Calculated properties

* clean Cu(100), ordered monolayer of the carboxylic acid C5H10O2 (R-COOH → RCOO* + ½ H2, R = butyl), 2-molecule cell, 5.26 molecules/nm²: optB88-vdW on rev-vdW-DF2 geometries (remark: this kind of calculation missed its lab check; such changes were mostly too negative; noisy by about 0.05 eV) work function difference (coated minus uncoated) -0.85 eV